Crystal  Space group  Case  Theory  Remark  σ$_{p}$(T = 300 K) for direct multiphonon capture of a hole at a defect of charge -1 [cm²]
3C-SiC  F-43m  Co on Si's site, net spin 1 μB at charge 0 and 2 μB at charge -1, in a metastable form at charge -1  DD-r2SCAN + one-dimensional multiphonon theory with HSE06 coupling  from an extrapolated curve; other routes probably dominate; such values missed their lab check badly, and real capture can be far faster  2.1e-20